We ran the RPA on formation and cohesion (on PBEsol's orbitals) on Heusler GaNbNi2 (Fm-3m) and found that its formation energy in the random phase approximation is -0.35 eV per atom.

We ran r2SCAN on RhEuSi (P4/nmm) and found that its D_calc is 7.69 g/cm3, its decomposition energy (negative if stable) is -26 meV per atom, its atomization energy per atom is 5.02 eV per atom and its N(EF) is 0.50 per eV per atom.

When HfBaSe3 (Pnma) is calculated with HSE06, the calculated energy band gap is 1.62 eV.

When Cr7Se9Cl3 (P1) is calculated with r2SCAN, the site magnetic moment (max.) is 3.04 Bohr magnetons, the net magnetization is 0.60 T and the min(E_non-FM) − EFM is 12.3 meV per magnetic atom.

When NaPF6 (I4/m) is calculated with r2SCAN, the D_calc is 2.48 g/cm3, the decomposition energy (negative if stable) is 6 meV per atom and the atomization energy per atom is 4.17 eV per atom. Measurements on NaPF6 (Fm-3m) find a density of 2.369 g/cm³ (298 K).

We ran r2SCAN on Be2B2O5 (Imm2) and found that its net magnetic moment μ is 0.00 μB/atom.

When LiAlC2N4 (R-3m) is calculated with r2SCAN, the calculated minimum direct band gap is 4.58 eV.

We ran r2SCAN on InLaSrO4 (C2/m) and found that its D_calc is 6.23 g/cm3, its decomposition energy (negative if stable) is 44 meV per atom and its atomization energy per atom is 5.60 eV per atom.

When K2TlBi (P63/mmc) is calculated with PBE, the V/N is 41.7 Å³ per atom.

When BeSiO3 (Cc) is calculated with r2SCAN, the bulk modulus K is 98 GPa.

We ran r2SCAN+rVV10 on α-NiS (P63/mmc) and found that its net magnetic moment μ is 0.00 μB/atom.

We ran PBE on VZn3 (Pm-3m) and found that its net magnetic moment μ is 0.00 μB/atom.

When PtCdCl4 (P-42c) is calculated with HSE06, the calculated minimum direct band gap is 2.44 eV.

We ran r2SCAN on SrZrN2 (I-42d) and found that its calculated energy band gap is 2.66 eV.

We ran r2SCAN+U on RaFeO3 (C2/c) and found that its calculated energy band gap is 1.16 eV.

When Ta3HfTe2 (P4mm) is calculated with r2SCAN+rVV10, the D_calc is 12.21 g/cm3, the decomposition energy (negative if stable) is 112 meV per atom, the atomization energy per atom is 6.50 eV per atom and the N(EF) is 0.52 per eV per atom.

When BeK2Cs2P2 (R-3m) is calculated with r2SCAN+rVV10, the formation energy per atom is -0.51 eV per atom.

We ran r2SCAN on Ni4TaSi2 (P42/mnm) and found that its formation energy per atom is -0.48 eV per atom.

When NdMnPt3B (P6/mmm) is calculated with r2SCAN, the formation energy per atom is -0.83 eV per atom.

We ran r2SCAN on NiCoFeMn (F-43m) (remark: the crystal is unstable) and found that its energy release (−ΔE) on reactive uptake of F2 is 8.57 eV per molecule.

When MnAgF3 (R-3c) is calculated with r2SCAN+U, the calculated minimum direct band gap is 1.74 eV.

We ran r2SCAN on BiRh2Sb (P21/m) and found that its V/N is 19.6 Å³ per atom.

When Pt2LaH2 (P6/mmm) is calculated with r2SCAN, the D_calc is 12.48 g/cm3, the decomposition energy (negative if stable) is 53 meV per atom, the atomization energy per atom is 4.72 eV per atom and the N(EF) is 0.38 per eV per atom.

We ran r2SCAN+U+rVV10 on CrPdCl6 (C2) (remark: the magnetic order is undecided) and found that its min(E_non-FM) − EFM is 0.0 meV per magnetic atom.

We ran r2SCAN+U fit to orders on FeNaPO5 (P1) (transition: Curie) and found that its Curie–Weiss temperature ΘCW from exchange parameters fitted to magnetic orderings is -147 K.

We ran PBE on In4Au2Mg3 (I4/mmm) and found that its D_calc is 7.59 g/cm3, its decomposition energy (negative if stable) is 12 meV per atom, its atomization energy per atom is 2.50 eV per atom and its N(EF) is 0.41 per eV per atom.

We ran r2SCAN+U on FeOF (Pbca) and found that its calculated energy band gap is 3.00 eV.

When AgNaI2 (P4/mmm) is calculated with r2SCAN, the D_calc is 5.20 g/cm3 and the atomization energy per atom is 2.48 eV per atom.

When CdNi4Sm (F-43m) is calculated with r2SCAN, the V/N is 14.4 Å³ per atom.

When Co3Se2S (Pmmn) is calculated with r2SCAN, the D_calc is 5.16 g/cm3, the decomposition energy (negative if stable) is 112 meV per atom, the atomization energy per atom is 3.96 eV per atom and the N(EF) is 0.33 per eV per atom.

When PdFeGe2 (P21/m) is calculated with r2SCAN, the V/N is 14.9 Å³ per atom.

We ran r2SCAN on Al3Ni5 (R-3m) and found that its calculated energy band gap is 0.00 eV.